Computed values

With optB88-vdW//r2SCAN+rVV10, we obtain for the reaction [C6H15O3Si]* + MoO2Cl2 → Cl* + [C6H15O3Si]MoO2Cl* at a full inhibitor layer of trimethoxy(propyl)silane (bound by Si(nPr)(OMe)3 → SiC6H15O3* + ½ H2; 1.8 per nm²) on clean Pt(111) (1.67 nm² periodic slab model) (remark: not checked against measurements) a ΔEr for forming the adsorbed products from the non-interacting reactants of -0.72 eV.